First-principles data

We ran transition-state theory on ωB97M-V//r2SCAN+rVV10 on the reaction N-H* + MoO2(acac)2 → N-MoO2(acac)* + Hacac (MoO2(acac)2 = bis(acetylacetonato)dioxomolybdenum) on AlN(0001) with 75% of the surface Al atoms bearing NH2 and 25% bearing NH3 (lateral cell area 1.00 nm², under 10 Pa of gas) (remark: r2SCAN+rVV10 missed its lab check on sticking probabilities; a higher saddle may lie on the way; an unconfirmed saddle; an upper limit; crowded by its periodic images; from a constrained structure, not a true saddle; other bonds change too; the polar slab has an unscreened field) and found that its log10(r_net / s⁻¹) per site at 150 °C, competing reactions neglected is -13.8, its log10(r_net / s⁻¹) per site at 250 °C, competing reactions neglected is -11.8, its log10(r_net / s⁻¹) per site at 350 °C, competing reactions neglected is -10.5 and its log10(r_net / s⁻¹) per site at 450 °C, competing reactions neglected is -9.5.